Calculated properties

Task: estimate the transition-state theory on rev-vdW-DF2//r2SCAN+rVV10 result for the reaction [C4H9S]* + MoO2Cl2 → Cl* + [C4H9S]MoO2Cl at a full inhibitor layer of butanethiol (bound by BuSH + OH* → C4H9S* + H2O; 5.2 per nm²), less one molecule per cell, on a-InGaZnO$_4$ with an OH site density of 6.9 sites/nm² (at a gas pressure of 10 Pa, in a 1.16 nm² simulation cell) (remark: not checked against measurements; an unconfirmed saddle; one patch of a glass that a learned potential made; the slab has a lower form; with estimated vibrations).
Answer: Arrhenius E$_a$ of the reaction from the adsorbed state at 400 °C 0.17 eV, log10 k$_{fwd}$ (k$_{fwd}$ in s⁻¹, adsorbed reactant) at 400 °C 12.0, lg(k$_{rev}$/s⁻¹), T = 400 °C 10.7 and log10 of the reactive uptake coefficient at 400 °C -2.9

Q: What does transition-state theory on ωB97M(2)//ωB97M-V give for the gas-phase reaction WO(OtBu)4 → WO(OH)(OtBu)3 + Me2C=CH2 (remark: not checked against measurements)?
A: The decadic logarithm of k∞ in s⁻¹ at a temperature of 200 °C is -7.1, the decadic logarithm of k∞ in s⁻¹ at a temperature of 300 °C is -3.4 and the decadic logarithm of k∞ in s⁻¹ at a temperature of 400 °C is -0.7.

Q: What does LAK + Boltzmann transport with a constant mean free path give for YPtGe [Pnma, #62] (geometry optimized at the r²SCAN level, axis convention b < a < c) (remark: the same calculation in r2SCAN missed its lab check; so anisotropic that a polycrystal's value can lie far from the mean)?
A: The Hall carrier density at 295 K from the absolute value of the average Hall coefficient is 2.67 ×10²² cm⁻³ and the Hall mobility μ$_H$ at 295 K per nanometer of mean free path is 1.33 cm²/(V s).

Task: estimate the r2SCAN+rVV10 result for wurtzite GaN with Lu on 8.33% of the cation sites (stress-free, one quasi-random Ga44Lu4N48 cell, single domain) (remark: this method missed its lab check).
Answer: piezoelectric strain coefficient d$_{33}$ 4.3 pm/V, piezoelectric strain coefficient d$_{31}$ -2.1 pm/V, piezoelectric strain coefficient d$_{15}$ -3.4 pm/V and effective piezoelectric coefficient d33,f of a clamped film along c 3.03 pm/V

Q: What does RPBE ΔSCF on r2SCAN+rVV10 geometries give for a surface Ru atom (bonded to 6 Al and 4 Ru, and to 2 C of the adsorbate; 0.1 Å above the adsorbate-free surface's top heavy atom; one of 2 alike) beside intact adsorbed HfCp(NMe2)3 on bare, unpassivated (110) RuAl (adsorption density 1.00 nm⁻²) (remark: its lab check passed, but had no case like this; partly dissociated, with a bond stretched by over 18%; its calibration, in a metal, may not carry over; at best metastable, as a reacted form is lower)?
A: The E$_B$(Ru 3d5/2) (E$_F$ = 0, calibrated to one experimental line) is 278.95 eV.

Task: estimate the transition-state theory on optB88-vdW//r2SCAN+rVV10 result for MoCl5 adsorbed on a full inhibitor layer of CF3COOH (bound by CF3COOH + OH* → C2O2F3* + H2O; 3.6 per nm²) on a-Al$_2$O$_3$ with an OH site density of 7.2 sites/nm² (at a gas pressure of 10 Pa, in a 1.11 nm² simulation cell) (remark: not checked against measurements; one patch of a glass that a learned potential made; the slab has a lower form; with estimated vibrations).
Answer: log10 of the equilibrium site occupancy (fraction of sites) by the intact molecule at 400 °C, neglecting reactions -8.9

Q: What does LDA give for tetragonal (P42/nmc) ZrO2 with Y on 9.38% of the cation sites and V on 9.38% of the cation sites (stress-free, one quasi-random Zr26Y3V3O64 cell) (remark: not checked against measurements)?
A: The shortest cell edge in the pseudocubic setting is 5.044 angstrom, the b$_{pc}$ (a$_{pc}$ ≤ b$_{pc}$ ≤ c$_{pc}$) is 5.072 angstrom and the pseudocubic long-axis length is 5.120 angstrom.

Task: estimate the rev-vdW-DF2 result for the reaction CHNH2* → NH2* + CH* on Ir(111) precovered with 9.7 F per nm² (1.03 nm² cell).
Answer: carbon-nitrogen distance in the activated complex (bond being broken) 2.27 angstrom, TS imaginary mode frequency with a frozen slab (absolute value) 433 cm^-1, q$_{Bader}$(ads) at the TS -0.10 e and zero-point vibrational energy correction to the forward reaction barrier -0.13 eV

Q: What does transition-state theory on r2SCAN+rVV10 give for the reaction [C6H6N]* + Hf(NMe2)4 → NMe2* + [C6H6N]Hf(NMe2)3 (Hf(NMe2)4 = tetrakis(dimethylamido)hafnium) at a full inhibitor layer of aniline (bound by aniline + OH* → C6H6N* + H2O; 4.2 per nm²) on Cu$_2$O(100) with 5.6 bridging OH/nm² (model of native copper oxide) (at a gas pressure of 10 Pa, in a 1.43 nm² simulation cell) (remark: not checked against measurements; a surface atom is drawn up, over an unknown barrier; an inhibitor lifts off the surface, over an unknown barrier; from a constrained structure, not a true saddle; with estimated vibrations)?
A: The Arrhenius E$_a$ of the reaction from the adsorbed state at 250 °C is 3.84 eV, the log10 of the forward prefactor in s⁻¹ at 250 °C, with the adsorbed state as the initial state is 9.9, the log10 k$_{fwd}$ (k$_{fwd}$ in s⁻¹, adsorbed reactant) at 250 °C is -27.1 and the log10 of the reactive uptake coefficient at 250 °C is -40.1.

Task: estimate the r2SCAN with HSE06 band edges result for a carbon dopant on an oxygen site ($\mathrm{C_{O}}$) in HfZrO$_4$ (HZO) [P-1, #2] (ordered alloy, Wyckoff 2i, site environment 1 Hf + 2 Zr + 1 O, d$_{avg}$ = 2.20 Å) (remark: the host's gap may be too narrow).
Answer: (+3/+1) defect level above the top of the valence band 2.86 eV, (+3/+1) defect level below the bottom of the conduction band 2.52 eV, (-1/-2) defect level above the top of the valence band 3.39 eV and (-1/-2) defect level below the bottom of the conduction band 1.99 eV

Q: What does PBEsol on HSE06 geometries give for an interstitial hydrogen atom ($\mathrm{H_{i}}$) in HfSiO$_4$ (hafnium orthosilicate) [I4$_1$/amd, #141] (charge 0, spin 1/2, about C2 symmetry, nucleus: Si with 4 O at 1.63 to 1.64 Å, 1.91 Å from the atom with the most spin, mean of 2 alike) (remark: this charge is never the stable one)?
A: The ∫(ρ↑ − ρ↓) dV over the atom's Voronoi cell is 0.006 electrons.

Task: estimate the rev-vdW-DF2 result for CH$_2$C(CH$_2$)N* on Si-terminated CoSi$_2$(111).
Answer: smallest bond length between C of the adsorbate and Si of the surface 1.95 angstrom, smallest bond length between N of the adsorbate and Si of the surface 1.75 angstrom, smallest bond length between N of the adsorbate and Co of the surface 2.04 angstrom, C–H bond length in the adsorbate 1.10 angstrom, d$_{max}$(C-C) within the adsorbate 1.48 angstrom and C–N bond length in the adsorbate 1.33 angstrom

Task: estimate the transition-state theory on ωB97M-V//r2SCAN+rVV10 result for the reaction Cl* + BuSH → SBu* + HCl (BuSH = butanethiol) on chlorinated monoclinic HfO2(-111), with 2.3 terminal Cl and 6.9 bridging Cl per nm² (1.31 nm² cell, gas at 10 Pa) (remark: not checked against measurements; includes the strain of a crowded layer).
Answer: E$_A$ (Arrhenius) for volatile product desorption at 250 °C 0.24 eV and log10 k in s⁻¹ for the product desorption step at 250 °C 12.5

Q: What does PBEsol Born charges give for the cell's unreacted Ge-H bonds (1, held in place) around the step SiH3* → SiH* + H2(g) (at two bonded surface atoms (Ge-SiH3 and Ge-H)) on otherwise H-saturated Si(110) surface (cell covering 1.3 square nanometres) (remark: not checked against measurements; rough, from few k-points)?
A: The total IR intensity of their stretching modes before the reaction step (electric field normal to the surface) is 10 km/mol.

Q: What does ωB97M-V/SMD//B3LYP-D4 give for the fourth intermediate in the aqueous cleavage of the Si-N bond of Si(NH2)3-NHSiH3 (a cluster model of silicon nitride) by OH⁻ with N(CH3)4⁺ (3 further explicit waters, etchant at 1 mol/L, its parts already together, associative path; at this point: adduct)?
A: The WBI of the Si–N bond to the leaving group is 0.41, the IAO atomic charge at the Si centre is 1.69 e, the IAO charge on the leaving N is -0.96 e and the Wiberg bond order (WBO) of the new silicon–oxygen bond is 0.89.

Task: estimate the RPBE//rev-vdW-DF2 result for *CH$_3$CH$_2$CHC → *CH$_3$CHCHC + *H on theta-CuAl$_2$(001) (Al-terminated) (remark: not checked against measurements).
Answer: reaction energy E$_{rxn}$, non-interacting separate adsorbates 0.31 eV

Task: estimate the rev-vdW-DF2 result for OH/ε-TaN(10-11) (N-terminated surface) (remark: this method missed its lab check).
Answer: E$_f$ (vs. H$_2$O(g), H$_2$(g)) -2.15 eV

Task: estimate the B2GP-PLYP-D3(BJ)//ωB97X-D3(BJ) result for the gas-phase dissociation IrCl(NH2) → IrCl + NH2 (remark: not checked against measurements; a ground state's spin is unsure; spin-contaminated).
Answer: BDE(0 K) 3.42 eV

Q: What does r2SCAN+rVV10 give for perovskite SrTiO3 with 1 N for O and 1 F for O in 4 formula units (lowest arrangement found, stress-free, space group Pm) (remark: not checked against measurements; functionals give different space groups)?
A: The mean bond distance around Sr is 2.739 angstrom, the minimum Sr bond distance d$_{min}$ is 2.576 angstrom, the effective coordination number (ECoN) of Sr is 11.2, the maximum displacement of strontium atoms from their ideal sites is 0.09 angstrom, the mean bond distance around Ti is 1.947 angstrom and the minimum Ti bond distance d$_{min}$ is 1.822 angstrom.

Task: estimate the ωB97X-D3(BJ) result for gaseous SnCl(NH2)3 (name: triamidochlorotin).
Answer: tin–chlorine distance 2.339 angstrom, distance between the central Sn atom and a coordinating N atom 1.999 angstrom, θ_Cl-Sn-N 109 deg and N–Sn–N angle 110 deg

Task: estimate the transition-state theory on r2SCAN+rVV10 (no better than guessing on published processes) result for the initial uptake of tricarbonyl(trimethylenemethane)ruthenium after the inhibitor trimethoxy(propyl)silane (100 Pa; a layer with a one-molecule gap in each cell wherever it stays) on bare Ru(0001) versus amorphous HfO2 with 6.7 OH per nm² (precursor at 10 Pa) (remark: this method missed its lab check on sticking probabilities; first steps on ideal surfaces, not a film's selectivity; one patch of a glass that a learned potential made; this approach missed its lab check on selectivity; uptake on Ru(0001) may be too high).
Answer: log10(R_Ru(0001)/R_HfO$_2$) for uptake at 150 °C 14.9

Q: What does HSE06 give for LaRh$_3$Si$_2$ [P6/mmm, #191] (r2SCAN-optimized geometry)?
A: The Fermi velocity averaged over the Fermi surface is 9.82 ×10⁵ m/s.

Task: estimate the optB88-vdW//rev-vdW-DF2 result for SiCl3 adsorbed on Si-terminated ZrSi2(021) (axes c < a < b) (remark: the same calculation in rev-vdW-DF2 missed its lab check).
Answer: formation energy relative to HCl(g), SiH$_4$(g) and H$_2$(g) -3.64 eV

Task: estimate the r2SCAN + transition-state theory with r2SCAN vibrations result for the Cu vacancy on Al-terminated C2/m CuAl(110) (cut: ideal, termination: lowest energy, cell angle β: 125°) (remark: this method missed its lab check on pure metals' adatoms; its lowest form is Al vacancy plus Al on Cu's site; a lower path may exist; a lower form of the defect may exist; may depend on the cell's size; this ideal face wouldn't be stable in equilibrium; the path runs obliquely to this direction).
Answer: log10 of the single-defect diffusivity transverse to [1-10] in cm² s⁻¹ at 300 °C -13.0